{"compound": "Y₃InP₂N₂", "space_group": "P4/mmm", "method": "r2SCAN meta-GGA", "remark": "doubtful: the cell and its end members may not have kept one structure", "E_mix (ref. Y₃InN₄ and Y₃InP₄, both Pm-3m) [meV/atom]": 330.2}